wurtzite BeO (P63mc), Fe-for-Be substitution by r²SCAN => μ_Fe in the PAW sphere at defect charge state q = +2 3.33 Bohr magnetons, μ_Fe in the PAW sphere at defect charge state q = +1 4.02 Bohr magnetons, μ_Fe in the PAW sphere at defect charge state q = 0 3.50 Bohr magnetons, μ_Fe in the PAW sphere at defect charge state q = -1 2.67 Bohr magnetons, μ_Fe in the PAW sphere at defect charge state q = -2 2.17 Bohr magnetons, μ_Fe in the PAW sphere at defect charge state q = -3 1.34 Bohr magnetons